r2SCAN + T-matrix predicts that a Li substitutional on C (Li_C) in 4H-SiC (No. 186) (4H polytype, quasi-cubic (k) C site, charge +3, Li relaxed off the site, like an interstitial beside a vacancy) (remark: not checked against measurements; the defect's scattering is probably a little low; a weak resonance can come from the cell's size) has a frequency of resonant phonon scattering of 3.5 THz.
r2SCAN + T-matrix predicts that an interstitial W atom (Wᵢ) in C (No. 227) (neutral) (remark: not checked against measurements) has a frequency of resonant phonon scattering of 5.3 THz.
HSE06 (partly with r2SCAN force constants) + T-matrix gives a substitutional Te atom (Te_Si) in Si-I (charge +1, 1 unpaired electron) (remark: not checked against measurements; leaves out scattering by the defect's spin or reorientation; from a small supercell, whose images affect the defect strongly) a frequency of resonant phonon scattering of 2.4 THz.
PBEsol (partly with r2SCAN force constants) + T-matrix predicts that a Ba substitutional on Ga (Ba_Ga) in zinc-blende GaAs (charge -1, Ba relaxed off the site) (remark: not checked against measurements; the defect's scattering is probably a little low; a weak resonance can come from the cell's size; from a small supercell, whose images affect the defect strongly; rough, as an atom is too loosely held to be harmonic) has a frequency of resonant phonon scattering of 0.45 THz.